First-principles data

crystal; space group; case; functional; remark; result
Cu3 Ru1 Zn4; #123; neutral Va_Zn defect, pure-element reservoirs, 32-atom supercell; hybrid DFT (HSE06); doubtful: it includes the strain energy of another functional's geometry; ΔEf 1.46 eV
K6 Mn1 Te4; #186; neutral Va_Te defect (8-fold site), 44-atom supercell; SOGGA; -; "net magnetic moment of the simulation cell (spin only) 20 μ_B; highest spin moment of any atom 4.206 μ_B"
C1 Te2 Y4; #12; -; DFT (r2SCAN); -; formation energy -1.10 eV/atom
Nb5Si2P; Fmmm; Zn substituting for Si, 1 in 8; DFT-PBEsol; -; substitutional energy 1.29 eV